DFT results

D022 VAl3 (I4/mmm) / BLYP / density of states within about 0.4 eV of the Fermi level 0.275 states/eV per atom
θ-manganese mononitride (I4/mmm), +2.4% biaxial strain in the (001) plane, other dimensions held / WC / density of states within about 0.4 eV of the Fermi level 0.418 states/eV per atom / largest spin moment on one atom 3.184 μB; vs measured: unstrained MnN (θ, tetragonally distorted rocksalt, I4/mmm): ordered moment 3.3 μB (for Mn, 298 K, neutron powder diffraction)
TaZrVN3 (P3), on the lattice of TaNbVN3 / HSE / density of states within about 0.4 eV of the Fermi level 0.222 states/eV per atom
Ru3WO8 (Immm) / SG4 / density of states within about 0.4 eV of the Fermi level 0.500 states/eV per atom
NbSeS (Pm) / vdW-DF2 / density of states within about 0.4 eV of the Fermi level 0.746 states/eV per atom
Ti5VCN5 (P3m1) / vdW-DF2 / density of states within about 0.4 eV of the Fermi level 0.531 states/eV per atom
Hf5FeS6 (P-31m) / r²SCAN (remark: not the ground state) / density of states within about 0.4 eV of the Fermi level 0.414 states/eV per atom / spin polarisation near the Fermi level 7.05 % / highest zone-centre vibration of the computed cell 348.2 cm⁻¹ / largest spin moment on one atom 3.120 μB
WTa3 (Immm) / r2SCAN+SOC / density of states within about 0.4 eV of the Fermi level 1.062 states/eV per atom
Y3Zn2Ga (C2/m) / r²SCAN / density of states within about 0.4 eV of the Fermi level 0.669 states/eV per atom
ScBiSe (P4/nmm) / GGA-PBEsol / density of states within about 0.4 eV of the Fermi level 0.471 states/eV per atom / highest zone-centre vibration of the computed cell 238.7 cm⁻¹
W3TaSi8 (P4/mmm) / GGA-PBEsol / density of states within about 0.4 eV of the Fermi level 0.183 states/eV per atom / shear modulus (Hill average) 184.4 GPa / Young's modulus (Hill average) 433.3 GPa / elastic constant C11 384.8 GPa / elastic constant C12 150.9 GPa / elastic constant C13 102.2 GPa
Al2BiAsTe4 (P2/m) / MGGAC / density of states within about 0.4 eV of the Fermi level 0.477 states/eV per atom
In4B2As3Sb3 (P3m1) / TM (remark: doubtful) / density of states within about 0.4 eV of the Fermi level 0.221 states/eV per atom
CaAuAgSiGe (C2221) / vdW-DF2 / density of states within about 0.4 eV of the Fermi level 0.349 states/eV per atom / energy of mixing from CaAuAgGe2 and CaAuAgSi2 in the I-4m2 structure 4.654 meV/atom
Sn4Ge7Si (P3m1), -2% biaxial strain in the (0001) plane / GGA-PBEsol / density of states within about 0.4 eV of the Fermi level 0.195 states/eV per atom / mean in-plane stress, positive in tension -2.644 GPa
Ge2Si5C (Amm2) / GGA-PBEsol / density of states within about 0.4 eV of the Fermi level 0.121 states/eV per atom
ZrTiCl6 (Fm-3m) / SOGGA (remark: not the ground state) / density of states within about 0.4 eV of the Fermi level 0.478 states/eV per atom / spin polarisation near the Fermi level 61.23 % / largest spin moment on one atom 1.287 μB
TaPSe (Immm) / r²SCAN / density of states within about 0.4 eV of the Fermi level 0.360 states/eV per atom
SiGe2P4 (Fd-3m) / WC / density of states within about 0.4 eV of the Fermi level 0.498 states/eV per atom / energy of mixing from Ge3P4 and Si3P4 in the Fd-3m structure 47.73 meV/atom
VMoSi4C6 (P3m1) / r²SCAN / density of states within about 0.4 eV of the Fermi level 0.324 states/eV per atom
CrFe5Pd4 (Cmmm) / r²SCAN (remark: doubtful) / density of states within about 0.4 eV of the Fermi level 0.721 states/eV per atom / spin polarisation near the Fermi level -50.05 % / shear modulus (Hill average) 53.09 GPa / Young's modulus (Hill average) 142.1 GPa / highest zone-centre vibration of the computed cell 272.2 cm⁻¹ / largest spin moment on one atom 3.120 μB
rock-salt aluminum arsenide / DFT-LDA / density of states within about 0.4 eV of the Fermi level 0.373 states/eV per atom
La2CuAuZn4Ge2 (Amm2) / HISS / density of states within about 0.4 eV of the Fermi level 0.315 states/eV per atom
ordered YSn0.25Ge0.75 (Cm) / r²SCAN / density of states within about 0.4 eV of the Fermi level 0.479 states/eV per atom / highest zone-centre vibration of the computed cell 211.6 cm⁻¹ / energy of mixing from YSn and YGe in the Cmcm structure 28.68 meV/atom
TaAu4 (C2/m), on the lattice of VAu4 / HISS / density of states within about 0.4 eV of the Fermi level 0.575 states/eV per atom
Ti6TaSiC4 (P-6m2) / vdW-DF2 / density of states within about 0.4 eV of the Fermi level 0.513 states/eV per atom
Nb4MoSi (Cmmm) / HSE / density of states within about 0.4 eV of the Fermi level 0.505 states/eV per atom / highest zone-centre vibration of the computed cell 330.4 cm⁻¹ / energy of mixing from Nb5Si and Mo5Si in the Cmmm structure -17.40 meV/atom
Sr2GaSi (C2) / r²SCAN / density of states within about 0.4 eV of the Fermi level 0.419 states/eV per atom / highest zone-centre vibration of the computed cell 257.7 cm⁻¹
VTeSe (P2/m) / HSEsol / density of states within about 0.4 eV of the Fermi level 0.246 states/eV per atom / spin polarisation near the Fermi level 49.21 % / largest spin moment on one atom 1.722 μB
Li3Lu3Zn2Ag (P-62m) / MS-B86bl / density of states within about 0.4 eV of the Fermi level 0.804 states/eV per atom
VFe (C2/c) / r²SCAN (remark: doubtful) / density of states within about 0.4 eV of the Fermi level 0.781 states/eV per atom / spin polarisation near the Fermi level 33.51 % / highest zone-centre vibration of the computed cell 329.5 cm⁻¹ / largest spin moment on one atom 2.375 μB; vs measured: VFe (CsCl type, ordered, Pm-3m): ordered moment 1.14 μB (for Fe, approximate, derived from sublattice moments of 80% ordered sample)
Pt3Pd6Tl2Cd (C2/m) / HSE12s / density of states within about 0.4 eV of the Fermi level 0.479 states/eV per atom